Computed values

| compound | symmetry | system | theory | result | lab value |
|---|---|---|---|---|---|
| Ga4P3As | Cmc21 | - | HSE | theoretical largest spacing between adjacent energy levels near the Fermi level 1.890 eV; theoretical HOMO-LUMO gap 1.890 eV | GaP0.75As0.25 (alloy, F-43m): band gap 2.12 eV (300 K, indirect, single-crystal epitaxial film, optical measurement) |
| Y<sub>12</sub>SiGeTe<sub>6</sub>Se<sub>4</sub> | C2/m, monoclinic | - | r²SCAN+SOC | electronic density of states near the Fermi level (within about 0.4 eV) 0.394 states/eV per atom | - |
| WRu<sub>12</sub> (001) surface | Im-3, cubic | 3.6 Å thick layer | HSE | work function 4.67 eV | - |
| LaInAl | P-6m2 | (11-20) surface, 4.8 Å film | AM05 | electronic density of states near the Fermi level (within about 0.2 eV) 1.194 states/eV per atom | - |